InGaZnO₄ in a low-density amorphous state at 5.24 g/cm³, In atom (neighbours O at 2.07, 2.11, 2.15, 2.16 and 2.21 Å; nearest metal Ga at 2.98 Å; 7.3 Å from the defect) at an O vacancy holding two H (charge +1; as one H on metal and a hydroxyl; the missing O was bonded to 1 In, 1 Ga and 1 Zn; nearest metals Ga at 1.7 Å, Zn at 2.0 Å, Zn at 2.9 Å, In at 3.0 Å and In at 3.6 Å)
functional: DFT (r2SCAN)
remark: not checked against measurements; a learned potential made the glass; this method's Ga and In couplings were 30 to 70% too small in two measured radicals; the isotropic part lacks core polarization
a_iso(¹¹⁵In): 100 MHz
smallest-magnitude principal value of the ¹¹⁵In hyperfine tensor: 99.0 MHz
principal hyperfine parameter Aii of ¹¹⁵In (second largest in magnitude): 100 MHz
¹¹⁵In hyperfine coupling tensor principal component (largest in magnitude): 101 MHz

α-cristobalite SiO₂(101) surface with a single-silanol density of 4.9 nm⁻², reaction O-AlMe2* + N2O → O-AlMe(OMe)* + N2 (oxidant's insertion; following O-H* + AlMe3 → O-AlMe2* + CH4; the grafted Al is bonded to one O and one OH of the surface), lateral cell area of 1.63 nm²
functional: transition-state theory on ωB97M-V//r2SCAN+rVV10
remark: not checked against measurements
log10 r (r in s⁻¹ per free site), from the gas phase at 1 Torr and 100 °C: -18.1
log10 r (r in s⁻¹ per free site), from the gas phase at 1 Torr and 200 °C: -13.5
log10 r (r in s⁻¹ per free site), from the gas phase at 1 Torr and 300 °C: -10.5
log10 r (r in s⁻¹ per free site), from the gas phase at 1 Torr and 400 °C: -8.4
log10(k/s⁻¹) from the adsorbed state at 100 °C: -12.1
log10(k/s⁻¹) from the adsorbed state at 200 °C: -6.8

monoclinic HfO2 (P21/c), interstitial B, net spin 1 μB at charge +2 and 0 μB at charge +1, in a metastable form at charge +2
functional: HISS
remark: one charge is never the lowest (negative U); such values missed their lab check
E(q = +2, Req of q = +1) − E(q = +2, Req of q = +2): 1.52 eV
dimensionless Huang–Rhys coupling constant S for the defect relaxing in charge state +2 from its charge +1 geometry: 37
energy of the effective phonon mode at charge +2, 1D configuration coordinate for the +2/+1 transition: 37 meV
E(q = +1, Req of q = +2) − E(q = +1, Req of q = +1): 1.51 eV
dimensionless Huang–Rhys coupling constant S for the defect relaxing in charge state +1 from its charge +2 geometry: 35
energy of the effective phonon mode at charge +1, 1D configuration coordinate for the +2/+1 transition: 39 meV

SiOH adsorbed on Mo(111)
functional: rev-vdW-DF2
remark: this method missed its lab check
formation energy relative to H₂O(g), SiH₄(g) and H₂(g): -2.70 eV